formula	case	functional	remark	result
model structure 2 for the SiO2-on-Si(001) system	Si atom (bonded to 1 H at 1.63 Å, 1 O at 1.64 Å and 2 Si at 2.35 Å; bonded to the added H; 2.8 Å into the Si from the interface) at a regular Si-Si bond with added H (charge +1; 1.9 Å into the Si from the interface) in a stack	r²SCAN ΔSCF on HSE06 geometries	atoms' shifts narrowly missed their lab check; one small model of the interface; the frozen core made Si's shifts 12% too large in test molecules	binding-energy shift of the Si 2p photoemission line from its mean position in the defect-free Si interior 2.15 eV
c-Si	Sb_Si-O_i pair, charge +1, atom: Si with 1 O at 1.60 Å, 2 Si at 2.31 Å and 1 Sb at 2.55 Å, 1.6 Å from the defect	PBEsol ΔSCF on r²SCAN geometries	such values missed their lab check; one k-point can split like atoms by about 0.3 eV; the frozen core may make Si's shifts 10 to 20% too large	binding-energy shift of the Si 2p photoemission peak from its position in the defect-free material 1.07 eV
nitrided SiO2 on 4H-SiC(11-20)	Si atom (bonded to 1 N at 1.88 Å and 2 C at 2.03 to 2.05 Å; 0.0 Å from the defect's centre; 0.4 Å into the 4H-SiC from the interface) at a Si dangling bond (backed by two C and one N) (charge -1; 0.4 Å into the 4H-SiC from the interface) in a stack	PBEsol ΔSCF on HSE06 geometries	atoms' shifts narrowly missed their lab check; one small model of the interface; the frozen core made Si's shifts 12% too large in test molecules	defect-induced shift in the Si 2p binding energy of the same atom -1.88 eV; Si 2p initial-state shift referenced to the same atom without the defect -1.64 eV; final-state contribution to the Si 2p core-level shift relative to the same atom without the defect -0.24 eV